Computed values

compound	space group	case	functional	surface energy γ [J m⁻²]
orthorhombic Sb2Se3	Pnma	(100) surface, ending in Se over Sb	r²SCAN+rVV10	0.21